- Mg2RuGa3 [R-3m], Al substituting for Ga, 1 in 12: r2SCAN meta-GGA substitution energy E_sub -0.12 eV
- Ge3Bi2S6 [Cm], Cl substituting for S (site 3 of 6), 1 in 18: GAM (remark: doubtful: it includes the strain energy of another functional's geometry) substitution energy E_sub -0.83 eV
- W5Al2C3 [R-3m], Re_W center (site 3 of 3), 1-in-20 replacement: rev-vdW-DF2 (remark: doubtful: it includes the strain energy of another functional's geometry) substitution energy E_sub 0.18 eV
- Ti2CO [I41/amd], N substituting for C, 1 in 8: PET-OMAD-S (machine-learned potential) substitution energy E_sub -1.65 eV
- SrPtCu4 [P-6m2], Pd substituting for Cu (6-fold site), 1 in 24: DFT-LDA (remark: doubtful: it includes the strain energy of another functional's geometry) substitution energy E_sub -0.53 eV
- Ge2As2Te5 [P-3m1], In_Te center (next to 3 As), 1-in-20 replacement: PET-OMAD-S (machine-learned potential) (remark: doubtful: it includes the strain energy of another functional's geometry) substitution energy E_sub 0.17 eV
- NbWMoSe6 [Cm], Bi substituting for Se (site 3 of 6), 1 in 18: PET-OMat-S (machine-learned potential) (remark: doubtful: it includes the strain energy of another functional's geometry) substitution energy E_sub 2.01 eV
- ordered AgGaS0.5Te1.5 [C2], As_Te center (site 1 of 2), 1-in-12 replacement: r2SCAN+D4 (remark: doubtful: it includes the strain energy of another functional's geometry) substitution energy E_sub 0.97 eV
- Sr2Rh3Sn [R-3m], Na substituting for Sr, 1 in 8: rev-vdW-DF2 (remark: doubtful: it includes the strain energy of another functional's geometry) substitution energy E_sub 1.13 eV
- Ti4IrCo [P4/mmm], Mg_Ti center (next to 4 Co, 1 Ir and 9 Ti), 1-in-16 replacement: HSE06 hybrid DFT substitution energy E_sub 1.41 eV
- KHgTlTe [F-43m], Bi_Te center, 1-in-8 replacement: DFT-LDA (remark: doubtful: it includes the strain energy of another functional's geometry) substitution energy E_sub 1.50 eV
- TiMoTe4 [P-3m1], As_Te center (site 1 of 4), 1-in-24 replacement: PET-OMAD-S (machine-learned potential) (remark: doubtful: it includes the strain energy of another functional's geometry) substitution energy E_sub 0.72 eV
- SrAg6Sn2 [P4/mmm], Cu_Ag center (14-fold site), 1-in-24 replacement: HSE06 hybrid DFT (remark: doubtful: it includes the strain energy of another functional's geometry) substitution energy E_sub 0.18 eV
- Ti2IrAl3 [P6_3/mmc], Co_Ir center, 1-in-6 replacement: HSE06 hybrid DFT substitution energy E_sub 1.72 eV
- Cs2CdI4 [P2_1/m], Ga_Cd center, 1-in-4 replacement: r2SCAN meta-GGA substitution energy E_sub 1.31 eV
- Ca9Sn3O2 [P-3m1], Sr_Ca center (14-fold site), 1-in-18 replacement: DFT (PBEsol) substitution energy E_sub 0.27 eV